Calculated properties

Bi₂AsS₂ [C2/m] | r2SCAN + spin-orbit coupling (remark: The undoped crystal's own electrons and holes change the coefficient by 10 μV/K or more up to 10¹⁹ per cm³ at 300 K, up to 10¹⁹ at 600 K and up to 10²⁰ at 900 K, and the second set's often at heavier doping and lower temperature too. Those values, of which some even have their sign reversed, hang on the gap, and on giving electrons and holes the same relaxation time. r2SCAN usually makes a gap too narrow. HSE06 gives these bands a gap of 0.12 eV) | undoped electrical conductivity over relaxation time along the best-conducting direction at room temperature 0.86 ×10¹⁸ per Ω m s | undoped electrical conductivity over relaxation time along the best-conducting direction at 600 K 3.7 ×10¹⁸ per Ω m s | undoped electrical conductivity over relaxation time along the best-conducting direction at 900 K 7.6 ×10¹⁸ per Ω m s | relaxation-time-normalized conductivity at room temperature (undoped, second-highest principal value) 0.54 ×10¹⁸ per Ω m s | relaxation-time-normalized conductivity at 600 K (undoped, second-highest principal value) 2.3 ×10¹⁸ per Ω m s | relaxation-time-normalized conductivity at 900 K (undoped, second-highest principal value) 4.5 ×10¹⁸ per Ω m s
AlHo₂Si₂ [Immm] | DFT-r2SCAN | phonon energy ħω below which 50% of the resistivity ρ(77 K) arises 14 meV